First-principles data

Within r2SCAN+rVV10 with HSE06 band edges, a selenium vacancy defect (v_Se) in monoclinic Ag₂HgGeSe₃S (Cm, monoclinic) (site 2a at 0.68 0 0.22, in the growth that favours it most) (remark: further charges may be stable) is found to have a defect formation energy at mid-gap of 1.27 eV.
Within r2SCAN, the (11-20) surface of Zr6CoAl2 (P-62m) (ending in Zr over 2 Zr and, on the other side, ending in 2 Zr over CoAl2) is found to have an avg. surface energy γ_s of 1.72 J m⁻² and a mean tensile surface stress averaged over in-plane directions of 0.9 N/m.